At the r2SCAN+rVV10 level, O adsorbed on clean InP(110), coverage 2.0 nm⁻² (1.47 nm² cell) (remark: a rebuilt layer, which a real surface needn't reach; from a provisional projection) shows a mean ICOHP of the O–In bonds of added O with 1 In and 1 P neighbors of -4.02 eV, a mean O–In ICOBI bond order of added O atoms bonded to 1 In and 1 P of 0.47, an average O–P ICOHP of added O atoms bonded to 1 In and 1 P of -11.27 eV and a mean P–O bond order ICOBI for added O bonded to 1 In and 1 P of 1.19.